Simulation summary

| formula | space group | case | method | Seebeck coefficient without doping at 900 K [μV/K] |
|---|---|---|---|---|
| GeTe | No. 62 | temperature: 900, bands: hse06 | Boltzmann transport at a constant relaxation time (r2SCAN's bands fitted to HSE06's, with spin-orbit coupling) | -105 |
| MoTe$_2$ | No. 160 | temperature: 900, bands: hse06 | Boltzmann transport at a constant relaxation time (r2SCAN's bands fitted to HSE06's, with spin-orbit coupling) | -272 |